Mg5ScS6 (space group C2/m)
functional: r²SCAN
nearest neighbours (Mg–S): 2.58 Å
nearest neighbours (Sc–S): 2.65 Å

Ca<sub>2</sub>Zn<sub>3</sub>Ge (space group Fmmm)
functional: r²SCAN
nearest neighbours (Zn–Ge): 2.54 Å
nearest neighbours (Zn–Zn): 2.54 Å
nearest neighbours (Ca–Zn): 3.13 Å

Ag<sub>3</sub>Au<sub>3</sub>In (space group P6<sub>3</sub>/m)
functional: r²SCAN
nearest neighbours (Ag–Au): 2.89 Å
nearest neighbours (Au–In): 2.90 Å

SnBaRb2Se4 (space group I-42m)
functional: r2SCAN+rVV10
nearest neighbours (Sn–Se): 2.57 Å
nearest neighbours (Ba–Se): 3.20 Å
nearest neighbours (Rb–Se): 3.35 Å

Cs<sub>3</sub>TlCa<sub>2</sub>Cl<sub>9</sub> (space group P-3m1)
functional: r2SCAN+rVV10
nearest neighbours (Ca–Cl): 2.68 Å
nearest neighbours (Tl–Cl): 2.77 Å
nearest neighbours (Cs–Cl): 3.81 Å

CaMgZn<sub>2</sub>Al (space group I-4m2)
functional: r²SCAN
nearest neighbours (Zn–Zn): 2.46 Å
nearest neighbours (Mg–Zn): 2.67 Å
nearest neighbours (Zn–Al): 2.67 Å
nearest neighbours (Ca–Zn): 3.25 Å

ScHfIrCu (space group F-43m)
functional: r²SCAN
nearest neighbours (Hf–Ir): 2.80 Å
nearest neighbours (Sc–Cu): 2.80 Å

Ni<sub>2</sub>CuSb (space group I4/mmm)
functional: r²SCAN
nearest neighbours (Ni–Cu): 2.57 Å
nearest neighbours (Ni–Sb): 2.57 Å

Rb<sub>3</sub>Tl<sub>3</sub>CoBr<sub>8</sub> (space group R-3m)
functional: r2SCAN+U+rVV10
nearest neighbours (Co–Br): 2.66 Å
nearest neighbours (Tl–Br): 3.28 Å
nearest neighbours (Rb–Br): 3.33 Å

SrAg<sub>8</sub>Ga<sub>4</sub> (space group I4/mmm)
functional: r²SCAN
nearest neighbours (Ga–Ga): 2.64 Å
nearest neighbours (Ag–Ga): 2.73 Å
nearest neighbours (Ag–Ag): 2.81 Å
nearest neighbours (Sr–Ag): 3.33 Å

YNb<sub>3</sub>Fe<sub>8</sub> (space group P3m1)
functional: r²SCAN
nearest neighbours (Fe–Fe): 2.45 Å
nearest neighbours (Nb–Fe): 2.77 Å
nearest neighbours (Y–Fe): 2.91 Å

Sr<sub>2</sub>PtAg (space group P4/mmm)
functional: r²SCAN
nearest neighbours (Sr–Pt): 3.18 Å
nearest neighbours (Sr–Ag): 3.37 Å

ScCo<sub>5</sub>Ga<sub>7</sub> (space group Imm2)
functional: r²SCAN
nearest neighbours (Co–Co): 2.39 Å
nearest neighbours (Co–Ga): 2.42 Å
nearest neighbours (Sc–Ga): 2.79 Å

MnPd<sub>6</sub>Ga<sub>3</sub> (space group P2<sub>1</sub>/m)
functional: r²SCAN
nearest neighbours (Pd–Ga): 2.52 Å
nearest neighbours (Mn–Pd): 2.73 Å

Mn<sub>2</sub>SiF<sub>8</sub> (space group C2/m)
functional: r2SCAN+U
nearest neighbours (Si–F): 1.66 Å
nearest neighbours (Mn–F): 2.08 Å

LiCd2InSe4 (space group Cm)
functional: r2SCAN+rVV10
nearest neighbours (Li–Se): 2.50 Å
nearest neighbours (In–Se): 2.54 Å
nearest neighbours (Cd–Se): 2.58 Å

C<sub>12</sub>H<sub>20</sub>Ca<sub>2</sub>CuN<sub>6</sub>O<sub>22</sub> (space group P-1)
functional: r2SCAN+U+rVV10
nearest neighbours (O–H): 0.97 Å
nearest neighbours (C–H): 1.08 Å
nearest neighbours (C–O): 1.23 Å
nearest neighbours (O–N): 1.24 Å
nearest neighbours (C–N): 1.32 Å
nearest neighbours (Cu–O): 1.97 Å

Tl<sub>2</sub>Pb<sub>7</sub> (space group P-31m)
functional: r²SCAN
nearest neighbours (Pb–Pb): 3.49 Å
nearest neighbours (Tl–Tl): 3.53 Å

MgZr3PdPt2Al2 (space group Amm2)
functional: r²SCAN
nearest neighbours (Pd–Al): 2.54 Å
nearest neighbours (Mg–Pd): 2.63 Å
nearest neighbours (Pt–Al): 2.71 Å
nearest neighbours (Zr–Pt): 2.80 Å
nearest neighbours (Zr–Pd): 2.84 Å

Ca<sub>4</sub>Au<sub>9</sub>Al<sub>13</sub> (space group P-6m2)
functional: r²SCAN
nearest neighbours (Au–Al): 2.49 Å
nearest neighbours (Ca–Au): 3.17 Å

Cu<sub>2</sub>MnCl<sub>5</sub> (space group Cm)
functional: r2SCAN+U+rVV10
nearest neighbours (Cu–Cl): 2.31 Å
nearest neighbours (Mn–Cl): 2.38 Å

Ni<sub>2</sub>Zn<sub>3</sub> (space group P4/mmm)
functional: r²SCAN
nearest neighbours (Ni–Zn): 2.47 Å
nearest neighbours (Zn–Zn): 2.64 Å

Sr<sub>2</sub>IrGa (space group R3m)
functional: r2SCAN+rVV10
nearest neighbours (Ir–Ga): 2.48 Å
nearest neighbours (Sr–Ga): 3.23 Å
nearest neighbours (Sr–Ir): 3.23 Å

KNi<sub>2</sub>Se<sub>3</sub> (space group R-3m)
functional: r²SCAN
nearest neighbours (Ni–Se): 2.32 Å
nearest neighbours (K–Ni): 3.32 Å

C<sub>14</sub>H<sub>7</sub>NaO<sub>8</sub> (space group P-1)
functional: r2SCAN+rVV10
nearest neighbours (H–O): 0.97 Å
nearest neighbours (H–C): 1.08 Å
nearest neighbours (C–O): 1.20 Å
nearest neighbours (C–C): 1.38 Å
nearest neighbours (Na–O): 2.29 Å

MoUSr2O6 (space group P21/c)
functional: r2SCAN+U
nearest neighbours (Mo–O): 2.13 Å
nearest neighbours (U–O): 2.15 Å
nearest neighbours (Sr–O): 2.51 Å

TaCr2B4 (space group Immm)
functional: r²SCAN
nearest neighbours (B–B): 1.78 Å
nearest neighbours (Cr–B): 2.20 Å
nearest neighbours (Ta–B): 2.37 Å

BaIn<sub>6</sub>Br<sub>8</sub> (space group P-3)
functional: r2SCAN+rVV10
nearest neighbours (In–Br): 2.95 Å
nearest neighbours (Ba–Br): 3.24 Å

MnGa<sub>2</sub>SbO<sub>8</sub> (space group Cmmm)
functional: r2SCAN+U
nearest neighbours (Mn–O): 1.88 Å
nearest neighbours (Ga–O): 1.94 Å
nearest neighbours (Sb–O): 1.95 Å

Ca<sub>5</sub>GaAl<sub>2</sub> (space group I4/mcm)
functional: r²SCAN
nearest neighbours (Al–Al): 2.53 Å
nearest neighbours (Ca–Al): 3.23 Å
nearest neighbours (Ca–Ga): 3.36 Å

Ag<sub>5</sub>Au<sub>6</sub> (space group C2/m)
functional: r²SCAN
nearest neighbours (Ag–Au): 2.83 Å
nearest neighbours (Au–Au): 2.83 Å
nearest neighbours (Ag–Ag): 2.84 Å

TaWB<sub>2</sub> (space group Amm2)
functional: r²SCAN
nearest neighbours (B–B): 1.87 Å
nearest neighbours (W–B): 2.35 Å
nearest neighbours (Ta–B): 2.36 Å